Simulation summary

| formula | system | method | remark | result |
|---|---|---|---|---|
| CH2F2 adsorbed on amorphous Al2O3 with 7.2 OH per nm² | coverage 0.90 per nm², intact | r2SCAN+rVV10 | one small patch, and a learned potential made the glass; the surface is metastable, as it has a lower form | shortest bond from adsorbate F to surface Al 2.16 angstrom; largest change in d(C–F) from the free to the adsorbed molecule 0.045 angstrom; largest change in d(C–H) from the free to the adsorbed molecule -0.004 angstrom |
| atomic fluorine adsorbate on unpassivated RuAl(110) | 1.00 adsorbates per nm² | vdW-DF2 | - | shortest bond from adsorbate F to surface Al 1.76 angstrom |